{"compound": "CsRbHCl", "space_group": "#160", "system": "(0001) in-plane biaxial strain of +1.6%, no out-of-plane cell relaxation", "method": "LDA", "remark": "without LO-TO splitting", "top zone-centre optical mode [cm⁻¹]": 568}
{"compound": "MgHg₃SeTe₃", "space_group": "#160", "method": "PET-OMat-S (machine-learned potential)", "remark": "without LO-TO splitting", "top zone-centre optical mode [cm⁻¹]": 248}